Computed values

compound & space group & system & functional & remark & isotropic component of the ¹⁷⁷Hf hyperfine tensor [MHz] & ¹⁷⁷Hf anisotropic hyperfine parameter b (A∥ = a + 2b) [MHz] \\
\hline
monoclinic HfO$_{2}$ & P2$_{1}$/c & complex of a W dopant on a Hf site and a native O interstitial (W$_{\mathrm{Hf}}$–O$_{\mathrm{i}}$), charge +1, spin 1/2, about C1 symmetry, nucleus: Hf with 8 O at 2.02 to 2.48 Å, 2.17 Å from the atom with the most spin & r²SCAN on HSE06 geometries & this charge is never the stable one; the isotropic part lacks core polarization & -19.5 & -0.66 \\
ordered Hf$_{0.5}$Zr$_{0.5}$O$_{2}$ & Pc & complex of a N dopant on an O site and a Ti dopant on a Hf site (N$_{\mathrm{O}}$–Ti$_{\mathrm{Hf}}$), polar orthorhombic phase, Hf and Zr in alternate (001) planes, charge 0, spin 1/2, on the O site with 2 Hf and 1 Zr at a mean 2.11 Å, about C1 symmetry, nucleus: Hf with 6 O at 2.03 to 2.27 Å and 1 N at 2.26 Å, 2.26 Å from the atom with the most spin & hybrid DFT (HSE06) & hardly checked against measurements for such a metal; this charge is never the stable one; the isotropic part lacks core polarization & -15.2 & -0.50 \\
zircon-type HfSiO$_{4}$ & - & complex of Si on the Hf site and a H interstitial defect (Si$_{\mathrm{Hf}}$–H$_{\mathrm{i}}$), charge 0, spin 1/2, about C1 symmetry, nucleus: Hf with 8 O at 2.07 to 2.27 Å, 6.97 Å from the atom with the most spin & hybrid DFT (HSE06) & this charge is never the stable one; the isotropic part lacks core polarization & 1.96 & 0.12 \\